First-principles data

[r²SCAN] tetragonal O4SnTi [I-4m2]: theoretical band gap E_g = 2.78 eV
[LDA] Ag2CdSnTe4 [I-42m]: theoretical band gap E_g = 0.00 eV
[MGGAC] trigonal Be3S5SeZn3 [P3m1], +2% biaxial strain in the (0001) plane: theoretical band gap E_g = 3.29 eV
[DD-RSH-CAM] tetragonal rubidium azide [P4/mmm]: theoretical band gap E_g = 7.33 eV
[HSE06] monoclinic AsRuTe [P21/c], +1.8% shear strain between [100] and [010]: theoretical band gap E_g = 1.69 eV
[HISS] Ag3SO4F [P-43m], on the lattice of Ag3SeO4F: theoretical band gap E_g = 3.57 eV
[LDA+SOC] tetragonal dimagnesium silicide [P4/nmm]: theoretical band gap E_g = 0.00 eV; vs experiment: Mg2Si (antifluorite, Fm-3m): band gap = 0.77 eV (0 K, indirect)
[HSE06] orthorhombic Cs2KRbSSe [I212121]: theoretical band gap E_g = 2.69 eV
[WC] tetragonal Al2CdGeN4 [I-42m], on the lattice of ZnAl2GeN4: theoretical band gap E_g = 2.48 eV
[DD-r2SCANH] monoclinic C2H3AgClN [P21/m]: theoretical band gap E_g = 5.89 eV
[HSE06] HgSnF6 [R-3], on the lattice of HgPbF6: theoretical band gap E_g = 4.42 eV
[BEEF-vdW] SnGe2 [P-3m1]: theoretical band gap E_g = 0.00 eV